{"compound": "high-temperature clinoenstatite (MgSiO3)", "space_group": "C2/c", "method": "r2SCAN shifted to the HSE06 gap", "refractive index (589 nm, 25° from c)": 1.61, "refractive index for 589 nm light polarised parallel to the b-axis": 1.62, "principal refractive index at 589 nm (48° from a)": 1.63, "experiment": "MgSiO3 (clinoenstatite): refractive index = 1.66 (at 589 nm, single listed index)"}
{"compound": "K2PmYO4", "space_group": "P2/m", "method": "r²SCAN", "atomic volume [Å³ per atom]": 16.7}
{"compound": "Pt8Ga2Si", "space_group": "C2/m", "method": "r²SCAN", "Pt 5d electron count per atom (filled states)": 9.0, "band center ε_5d − EF of occupied Pt states [eV]": -3.38, "Ga 4s electron count per atom (filled states)": 1.2, "band center ε_4s − EF of occupied Ga states [eV]": -7.66, "Ga 4p electron count per atom (filled states)": 2.3, "band center ε_4p − EF of occupied Ga states [eV]": -4.62}
{"compound": "rhombohedral CsSbO3", "space_group": "R-3", "method": "r2SCAN+rVV10", "Cs 5p electron count per atom (filled states)": 5.9, "cesium 5p band centre (filled states only, valence band top at zero) [eV]": -6.22, "Sb 5s electron count per atom (filled states)": 0.7, "antimony 5s band centre (filled states only, valence band top at zero) [eV]": -7.31, "Sb 5p electron count per atom (filled states)": 1.1, "antimony 5p band centre (filled states only, valence band top at zero) [eV]": -3.70}
{"compound": "monoclinic Al3Zr4Sc2N3", "space_group": "C2/c", "method": "r²SCAN", "orbital-resolved DOS at EF for Sc 3d (eV⁻¹ per Sc atom)": 0.38, "orbital-resolved DOS at EF for Zr 4d (eV⁻¹ per Zr atom)": 0.44, "orbital-resolved DOS at EF for Al 3p (eV⁻¹ per Al atom)": 0.16, "orbital-resolved DOS at EF for N 2p (eV⁻¹ per N atom)": 0.031}
{"compound": "rhombohedral PdN2O2", "space_group": "R-3m", "method": "r2SCAN+rVV10", "electric field gradient Vzz at N [×10²¹ V/m²]": -11.5, "asymmetry parameter of the electric field gradient at N": 0.00, "magnitude of the N quadrupole coupling constant [MHz]": 5.69, "highest NQR transition frequency for N [MHz]": 4.27, "electric field gradient Vzz at O [×10²¹ V/m²]": -6.17, "asymmetry parameter of the electric field gradient at O": 0.00}
{"compound": "orthorhombic GaGeI", "space_group": "Cmcm", "method": "r2SCAN+rVV10", "magnitude of the Ge quadrupole coupling constant [MHz]": 13.2, "highest NQR transition frequency for Ge [MHz]": 2.15, "electric field gradient Vzz at I [×10²¹ V/m²]": -46.2, "asymmetry parameter of the electric field gradient at I": 0.29, "magnitude of the I quadrupole coupling constant [MHz]": 769, "highest NQR transition frequency for I [MHz]": 227}
{"compound": "monoclinic ThPbF6", "space_group": "P2/c", "method": "r2SCAN+rVV10", "electric field gradient Vzz at Pb [×10²¹ V/m²]": -10.9, "asymmetry parameter of the electric field gradient at Pb": 0.52, "electric field gradient Vzz at Th [×10²¹ V/m²]": -27.8, "asymmetry parameter of the electric field gradient at Th": 0.19, "magnitude of the Th quadrupole coupling constant [MHz]": 2093, "highest NQR transition frequency for Th [MHz]": 624}